Simulation summary

C16H12N2S3 (P-1)
functional: hybrid DFT (HSE06)
calculated band-gap energy: 4.19 eV

Sr2CaF6 (Immm)
functional: DFT (r2SCAN)
shear modulus G: 36.8 GPa
tensile modulus: 95.6 GPa
Poisson coefficient: 0.30
mass density: 3.99 g/cm^3
bulk modulus (K): 78.7 GPa
universal anisotropy index A^U: 0.14

holmium rhodium tin silicide (Ho3Rh9Sn3Si2) (P-62m, hexagonal)
functional: DFT (r2SCAN)
average interband ε₂ between 800 and 2500 nm: 39

Mg-Bi compound Mg2Bi (I4/mmm, tetragonal)
functional: DFT (r2SCAN)
DOS at E_F: 0.21 per eV per atom

cesium rubidium thallium bromide (Cs2RbTl2Br7) (I4/mmm, tetragonal)
functional: r2SCAN+rVV10
real relative permittivity (n² − k²) at 633 nm: 3.5
imaginary part of the relative permittivity at 633 nm: 0.60

cesium yttrium protactinium sulfide (Cs2YPaS4) (P2/m, monoclinic)
functional: r2SCAN+rVV10
density of states at the Fermi level with spin-orbit coupling: 0.47 per eV per atom

Ba-Ir-Zn-In compound BaIrZnIn2 (P4/mmm, tetragonal)
functional: DFT (r2SCAN)
calculated electronic band gap E_g with SOC included: 0.00 eV

Pd-Pt-Au compound Pd6PtAu (P4/mmm, tetragonal)
functional: DFT (r2SCAN)
bulk modulus B_0: 189 GPa

Y2PdPt4Si3 (P-4m2)
functional: DFT (r2SCAN)
real relative permittivity (n² − k²) at 633 nm: -2.8
imaginary part of the relative permittivity at 633 nm: 12

Zr-Ni-Al compound Zr2Ni9Al (P4/mmm, tetragonal)
functional: DFT (r2SCAN)
Im ε_inter at ħω = 0.5 eV: 26
Im ε_inter at ħω = 0.75 eV: 25
Im ε_inter at ħω = 1 eV: 30
Im ε_inter at ħω = 1.25 eV: 41
Im ε_inter at ħω = 1.5 eV: 55
Im ε_inter at ħω = 2 eV: 34

La-Cu-Au compound LaCu4Au (F-43m, cubic)
functional: DFT (r2SCAN)
unscreened Drude plasma frequency ħω_p: 3.61 eV
ħω of the lowest plasmon: 11.21 eV
percentage of solar radiation absorbed by an opaque slab: 41 %
daylight transmission at 10 nm thickness: 18 %
average interband ε₂ between 800 and 2500 nm: 31

C8H16Cl2O4Pu (P-1, triclinic)
functional: r2SCAN+rVV10
formation energy per atom: -0.60 eV per atom